First-principles data

## HfS4Sn (P-3m1, no. 164), +1.2% equibiaxial strain in (0001)
PBE+D3(BJ) results
lattice constant a: 3.680 angstrom
length of lattice vector c: 11.51 angstrom
crystallographic density Dx: 5.231 g/cm3
average nearest-neighbor distance ⟨dNN⟩: 2.571 angstrom
d_min(Sn–first shell): 2.586 angstrom
longest Sn–X distance (X = first-shell neighbor): 2.586 angstrom